Q: What does r2SCAN on HSE06 geometries give for a Ge_Al-V_Al pair in corundum (aluminum oxide) (charge 0, spin 1, about C1 symmetry, nucleus: Al with 6 O at 1.82 to 2.00 Å, 1.93 Å from the atom with the most spin) (remark: the ground state is unsure)?
A: The ²⁷Al quadrupolar coupling constant is 3.27 MHz and the integrated spin magnetization in the atom's Voronoi volume is -0.006 electrons.

Q: What does PBEsol on HSE06 geometries give for a vacancy of Al next to interstitial H in wurtzite AlN in P63mc (charge 0, spin 1, about Cs symmetry, nucleus: Al with 4 N at 1.87 to 1.89 Å, 1.87 Å from the atom with the most spin, mean of 2 alike, the lower in isotropic coupling's size of 2 such)?
A: The ²⁷Al quadrupolar coupling constant is 2.48 MHz and the integrated spin magnetization in the atom's Voronoi volume is 0.000 electrons.